First-principles data

TASK gives oxygen vacancy near the SiO2/Si(110) interface (2-coordinated site (all Si) in amorphous SiO2, 0.6 Å away from interface 2) (remark: one site in one model; one charge is only metastable; the same calculation in HSE06 missed its lab check) a transition level above valence band of Si (+1/0) of -2.80 eV.